First-principles data

NbHf₄C₂N₃ (space group C2/m), neutral N vacancy defect (next to 4 Hf and 2 Nb), vs. pure elements, 30 atoms/cell by DFT-PBEsol → ΔE_f 3.11 eV
Mo₅W₇ (space group Cmmm), neutral W vacancy defect (site 3 of 3), W-rich environment, 24 atoms per supercell by DFT-PBEsol → ΔE_f 3.38 eV